Simulation summary

| Compound | Symmetry | Case | Theory | Remark | Result | lab value |
|---|---|---|---|---|---|---|
| NaK$_{3}$Cl$_{4}$ | Cmmm, orthorhombic | - | optB88-vdW | - | Hill shear modulus 12.22 GPa; polycrystalline Young's modulus (Hill) 31.20 GPa; Hill-averaged Poisson ratio 0.277; speed of sound (longitudinal, polycrystalline) 4.388 km s⁻¹; isotropic aggregate V$_{S}$ 2.438 km s⁻¹ | - |
| RuZr$_{5}$ | Cmmm, orthorhombic | fixed Nb$_{5}$Ru cell | GGA-PBEsol | without LO-TO splitting | highest optical phonon frequency at Γ 260 1/cm | - |
| GaInTe | P3m1, trigonal | -2% uniaxial strain parallel to [0001] | GGA-PBEsol | - | electronic density of states near the Fermi level (within about 0.2 eV) 0.334 states/eV per atom; mean Fermi speed 8.089 10⁵ m/s; E$_{strain}$ 0.628 meV atom⁻¹; σ$_{uniaxial}$ (tensile > 0) -0.405 GPa | - |
| Cd$_{5}$SSe$_{3}$Te | R3m, rhombohedral | - | GGA-PBEsol | - | B$_{0}$ 50 GPa | - |
| BiOsNb | F$\bar{4}$3m, cubic | fixed NbOsSb cell | HSE12 | - | softest optical mode frequency at q = 0 (negative if unstable) 186.5 1/cm | - |
| W$_{6}$Ta | R$\bar{3}$m, rhombohedral | - | r2SCAN meta-GGA | - | e-ph resistivity at 300 K (I ∥ ab) 4.912 uOhm cm; ρ$_{c}$ (phonon-limited, 300 K) 4.867 uOhm cm; electron-phonon coupling constant λ 0.190; electron mean free path (EMFP) at 300 K 23.82 nm | - |
| Fe$_{2}$NaIO$_{6}$ | R3, rhombohedral | - | HSE06 hybrid DFT | - | net spin moment 0.0 Bohr magnetons per atom | - |
| Zn$_{3}$Cd$_{2}$MgS$_{6}$ | Pmm2, orthorhombic | - | r2SCAN meta-GGA | - | harmonic average of the effective mass of holes over crystal directions 0.527 m_0 | - |
| NiZrB$_{4}$ | Cmmm, orthorhombic | - | GGA-PBEsol | - | softest optical mode frequency at q = 0 (negative if unstable) 156.9 1/cm; electron-phonon coupling constant λ 0.340; electron mean free path (EMFP) at 300 K 7.707 nm | - |
| scheelite-type VYO$_{4}$ | - | - | r²SCAN+D3(BJ) | - | softest optical mode frequency at q = 0 (negative if unstable) 153.6 1/cm; mean electronic dielectric constant ε$_{∞}$ 4.617; long-wavelength index of refraction (isotropic average) 2.149; double refraction (n$_{e}$ − n$_{o}$) -0.092 | VYO4 (I41/amd): refractive index 1.97 (at 800 nm); VYO4 (tetragonal, I41/amd): size of the birefringence 0.23 (single crystal, at 589 nm) |
| Be$_{2}$SrAs$_{2}$ | I4/mmm, tetragonal | - | BEEF-vdW | - | B$_{0}$ 60 GPa | - |
| Ba$_{2}$RbO$_{6}$At | R$\bar{3}$, rhombohedral | - | HSE06 hybrid DFT | without LO-TO splitting | highest optical phonon frequency at Γ 669 1/cm | - |
| Sn$_{2}$OFBr | Cmme, orthorhombic | - | GGA-PBEsol | - | mean electronic dielectric constant ε$_{∞}$ 6.458; long-wavelength index of refraction (isotropic average) 2.541 | - |
| Ti2NbPd | Fm-3m | - | AM05 | - | electronic density of states near the Fermi level (within about 0.2 eV) 1.039 states/eV per atom; mean Fermi speed 2.783 10⁵ m/s | - |
| Ni$_{5}$Co$_{4}$ | I4/mmm, tetragonal | - | GGA-PBEsol | - | net spin moment 1.1 Bohr magnetons per atom | - |
| FeSi2 | P4/mmm | +2% uniaxial strain along [001] | r2SCAN meta-GGA | without LO-TO splitting | highest optical phonon frequency at Γ 523 1/cm | - |
| W$_{5}$Mo$_{2}$ | R$\bar{3}$m, rhombohedral | fixed Ta$_{2}$W$_{5}$ cell | OFR2 | - | electronic density of states near the Fermi level (within about 0.2 eV) 0.490 states/eV per atom | - |
| AlGa$_{5}$P$_{4}$As$_{2}$ | P3m1, trigonal | - | r2SCAN meta-GGA | without LO-TO splitting | highest optical phonon frequency at Γ 462 1/cm | - |
| LuCoSi | P4/nmm | - | GGA-PBEsol | without LO-TO splitting | highest optical phonon frequency at Γ 376 1/cm | - |
| GaB$_{2}$N$_{2}$P | I$\bar{4}$m2, tetragonal | +1.2% isotropic strain within the (001) plane | r2SCAN meta-GGA | without LO-TO splitting | highest optical phonon frequency at Γ 927 1/cm | - |
| MgZn3S3Se | Amm2 | -1% biaxial strain in the (001) plane | MGGAC | - | calculated minimum direct band gap 3.178 eV | - |
| GaAlLaCaSi$_{2}$ | C2/m, monoclinic | - | PET-OMAD-S (machine-learned potential) | - | average volume per atom 22 Å³ per atom | - |
| Au$_{9}$V$_{2}$Nb | P$\bar{3}$m1, trigonal | - | PET-OMat-S (machine-learned potential) | - | Hill shear modulus 14.46 GPa; polycrystalline Young's modulus (Hill) 41.95 GPa; highest Gamma-point phonon wavenumber of the calculated cell 177.9 1/cm; Hill-averaged Poisson ratio 0.450; speed of sound (longitudinal, polycrystalline) 3.225 km s⁻¹; isotropic aggregate V$_{S}$ 0.971 km s⁻¹ | - |
| Sc$_{2}$Ca$_{3}$O$_{6}$ | I4/mmm, tetragonal | - | DFT-LDA | - | formation energy per atom -3.4 eV per atom | - |